Calculated properties

We ran r2SCAN+D3(BJ) on CaAgSeCl (R-3m) (+1.5% biaxial strain in the (0001) plane) and found that its energy relative to the unstrained cell is 2.118 meV/atom and its mean in-plane stress, positive in tension is 0.898 GPa.

When MgGa4O7 (C2/c) is calculated with r2SCAN+D3(BJ)-ATM, the hole mass (harmonic mean over directions) is 1.387 m_e.

We ran PET-OMat-S (machine-learned potential) on MgGa2 (P6/mmm) and found that its shear modulus (Hill average) is 5.34 GPa, its Young's modulus (Hill average) is 15.43 GPa, its elastic constant C11 is 60.49 GPa, its elastic constant C12 is 56.86 GPa, its elastic constant C13 is 39.23 GPa and its elastic constant C33 is 47.97 GPa.

We ran HSE06 on CaLu3 (P-6m2) and found that its density of states within about 0.2 eV of the Fermi level is 0.942 states/eV per atom and its mean Fermi velocity is 2.035 10⁵ m/s.

When ZrTaTiSi6 (P2) is calculated with HISS+SOC, the density of states within about 0.2 eV of the Fermi level is 0.219 states/eV per atom.

When Cs5AuS2Se (P4/mmm) is calculated with LDA, the hole mass (harmonic mean over directions) is 1.194 m_e.

We ran PBEsol on ordered Mo0.25W0.75O3 (Pm) (+1.6% biaxial strain in the (001) plane, other dimensions held) and found that its lowest optical phonon at the zone centre (negative if imaginary) is -197.8 cm⁻¹.

We ran PET-OMat-S (machine-learned potential) on Mg3Hg3Se4Te2 (P3m1) (remark: without LO-TO splitting) and found that its highest zone-center phonon is 269 cm⁻¹.

We ran PET-OMat-S (machine-learned potential) on Ag9Pt (P4/mmm) and found that its formation energy is 0.00 eV per atom.

When SrCaAu2Al2 (P-3m1) is calculated with PBEsol, the volume is 22.9 Å³ per atom.

When quaternary Heusler MnCoNiSn is calculated with PET-OMat-S (machine-learned potential), the lowest optical phonon at the zone centre (negative if imaginary) is 166.3 cm⁻¹.

We ran PBEsol on FeRh3Al2 (P4/mmm) (+1.5% uniaxial strain along [100]) and found that its density of states within about 0.2 eV of the Fermi level is 0.534 states/eV per atom, its spin polarisation near the Fermi level is -63.71 %, its largest spin moment on one atom is 3.176 μB, its energy relative to the unstrained cell is 1.724 meV/atom and its uniaxial stress, positive in tension is 2.532 GPa.

When TaNbNi2 (P4/mmm) is calculated with PET-OMat-S (machine-learned potential), the elastic constant C44 is 98.84 GPa and the Poisson's ratio (Hill average) is 0.373.

We ran r2SCAN+D3(BJ) on SnZnSe2 (R3m) (at 4 GPa) and found that its change in volume is -10.10 %.

When FePd2Al3 (P-3m1) is calculated with PBEsol (remark: not the ground state), the bulk modulus is 161 GPa.

We ran r2SCAN on CdZr2N (R-3m) and found that its resistivity times mean free path, ρλ (in the basal plane) is 14.08 10⁻¹⁶ Ω m² and its resistivity times mean free path, ρλ (along c) is 22.59 10⁻¹⁶ Ω m².

When NaIr3B (P6/mmm) is calculated with PET-OMAD-S (machine-learned potential), the formation energy is 0.05 eV per atom.

When Sr2Y2AgAuSe6 (Amm2) is calculated with PBEsol, the longitudinal speed of sound in a polycrystal is 3.391 km/s, the transverse speed of sound in a polycrystal is 1.599 km/s and the elastic Debye temperature is 184.4 K.

When AlB2-type ScZn2 (-1% biaxial strain in the (0001) plane) is calculated with r2SCAN (remark: without LO-TO splitting), the highest zone-center phonon is 235 cm⁻¹.

We ran LDA (VWN) on Fe2CoGe (P4/mmm) and found that its density of states within about 0.2 eV of the Fermi level is 1.018 states/eV per atom, its mean Fermi velocity is 1.747 10⁵ m/s, its spin polarisation near the Fermi level is -72.08 % and its largest spin moment on one atom is 2.272 μB.

We ran HISS on Ba2Y2LiAg3 (I4mm) and found that its density of states within about 0.2 eV of the Fermi level is 0.768 states/eV per atom.

When CdInPd3Si (R3m) is calculated with r2SCAN, the volume is 16.6 Å³ per atom.

We ran r2SCAN on Y4HfZrN6 (C2/m) (-2.4% biaxial strain in the (001) plane) and found that its volume is 13.0 Å³ per atom.

When Sn2PbGeSe2Te2 (Pm) (-1.6% biaxial strain in the (001) plane) is calculated with r2SCAN+rVV10, the lowest optical phonon at the zone centre (negative if imaginary) is 23.23 cm⁻¹.